Calculated properties

NbMoCN in P3m1 by PW91 -> density of states within about 0.4 eV of the Fermi level 0.375 states/eV per atom
In₂GaSb₃ in P3m1, no. 156, substitutional lead on the indium site (PbIn) (site 1 of 2), 1 out of 8 by GGA-PBEsol -> density of states within about 0.4 eV of the Fermi level 0.134 states/eV per atom
Al₈C₃Si₃ in P-1, no. 2 by r²SCAN+rVV10 -> density of states within about 0.4 eV of the Fermi level 0.243 states/eV per atom
Au₂In₃Sn in R3m, no. 160 by GGA-PBEsol -> density of states within about 0.4 eV of the Fermi level 0.356 states/eV per atom
CoAl₃ in P4/mmm, no. 123, substitutional gold on the cobalt site (AuCo), 1 out of 8 by LDA -> density of states within about 0.4 eV of the Fermi level 0.474 states/eV per atom
W2MoCrC4 in Pmm2, Re substituting for W (site 1 of 2), 25% Re by SCAN -> density of states within about 0.4 eV of the Fermi level 0.190 states/eV per atom
Zr₃Ti₃NiAl₂ in Amm2, no. 38 by SCAN -> density of states within about 0.4 eV of the Fermi level 1.017 states/eV per atom
Hf₂VN₃ in P-3m1, no. 164 by r²SCAN -> density of states within about 0.4 eV of the Fermi level 0.450 states/eV per atom
TiPtSe2Te2 in Pm, neutral Se vacancy (next to 1 Pt and 2 Ti), 24-atom cell by rev-vdW-DF2 -> density of states within about 0.4 eV of the Fermi level 0.361 states/eV per atom
Hf3MoC4 in R-3m by r²SCAN+rVV10 -> density of states within about 0.4 eV of the Fermi level 0.205 states/eV per atom
PtPdGeSi in Pmc2₁, no. 26, neutral platinum vacancy (VPt), 32-site supercell by r²SCAN -> density of states within about 0.4 eV of the Fermi level 0.256 states/eV per atom
RuIr₃O₈ in Cmmm, no. 65 by LDA -> density of states within about 0.4 eV of the Fermi level 0.491 states/eV per atom, shear modulus (Hill average) 96.79 GPa, Young's modulus (Hill average) 264.3 GPa
γ-molybdenum monocarbide by r²SCAN -> density of states within about 0.4 eV of the Fermi level 0.204 states/eV per atom
NaAgSc₂Se₄ in P4/mmm, no. 123 by MS2 -> density of states within about 0.4 eV of the Fermi level 0.222 states/eV per atom
C15 ScAl₂, substitutional hafnium on the scandium site (HfSc), dopant: Hf, 25% by GGA-PBEsol -> density of states within about 0.4 eV of the Fermi level 0.472 states/eV per atom
GaTa₄Se₈ in F-43m, no. 216, neutral gallium on the selenium site (GaSe) (3-fold site), 26-site supercell by r²SCAN -> density of states within about 0.4 eV of the Fermi level 0.336 states/eV per atom
Ga3AlAs2N2 in Pm by GGA-PBE -> density of states within about 0.4 eV of the Fermi level 0.061 states/eV per atom
Nb₃CN₂ in P6₃22, no. 182 by GGA-PBE -> density of states within about 0.4 eV of the Fermi level 0.356 states/eV per atom, energy of mixing from NbN and NbC in the P63/mmc structure -20.94 meV/atom
body-centered cubic elemental silver by GGA-PBEsol (remark: doubtful) -> density of states within about 0.4 eV of the Fermi level 0.265 states/eV per atom
C54-titanium disilicide, substitutional gallium on the silicon site (GaSi), dopant: Ga, 4.17% by GGA-PBEsol -> density of states within about 0.4 eV of the Fermi level 0.383 states/eV per atom
tetragonal ferrous sulfide by rVV10 -> density of states within about 0.4 eV of the Fermi level 0.613 states/eV per atom
Hf3Ti2MoN6 in Pm by GGA-PBEsol -> density of states within about 0.4 eV of the Fermi level 0.370 states/eV per atom
Hf₂ZrC₂N in P3m1, no. 156, neutral zirconium on the hafnium site (ZrHf) (next to 3 C and 3 N), 24-atom simulation cell, +2.4% equibiaxial strain parallel to (0001) by GGA-PBE -> density of states within about 0.4 eV of the Fermi level 0.182 states/eV per atom
beta-tin-type indium(III) antimonide in I-4m2, no. 119, substitutional mercury on the indium site (HgIn), 25% Hg-doped, under -1% (001) epitaxial strain by LDA -> density of states within about 0.4 eV of the Fermi level 0.431 states/eV per atom
Mo₃VS₈ in Imm2, no. 44, substitutional tungsten on the molybdenum site (W_Mo) (site 2 of 2), 1 out of 6 by r²SCAN+D3(BJ)-ATM -> density of states within about 0.4 eV of the Fermi level 0.222 states/eV per atom
1T-niobium diselenide, substitutional bismuth on the niobium site (BiNb), dopant: Bi, 25% by r²SCAN+D3(BJ) -> density of states within about 0.4 eV of the Fermi level 0.396 states/eV per atom
TaWS₂Se₂ in P-6m2, no. 187, substitutional indium on the tantalum site (InTa), 1 out of 4 by r²SCAN -> density of states within about 0.4 eV of the Fermi level 0.218 states/eV per atom
BiTaS4 in Cm, neutral Ta vacancy, 36-atom cell by r²SCAN+D3(BJ) -> density of states within about 0.4 eV of the Fermi level 0.195 states/eV per atom
CoNi3Si8 in Pm-3m by GGA-PBE (remark: doubtful) -> density of states within about 0.4 eV of the Fermi level 0.186 states/eV per atom
Ta₂WMoSi₈ in Cmm2, no. 35 by LDA -> density of states within about 0.4 eV of the Fermi level 0.251 states/eV per atom
B19′ NiTi, substitutional silver on the nickel site (AgNi), 25% Ag-doped, under -1.5% (010) epitaxial strain by GGA-PBEsol -> density of states within about 0.4 eV of the Fermi level 1.132 states/eV per atom
ZrTaC₂ in R-3m, no. 166, substitutional tungsten on the tantalum site (WTa), dopant: W, 12.5% by GGA-PBEsol -> density of states within about 0.4 eV of the Fermi level 0.286 states/eV per atom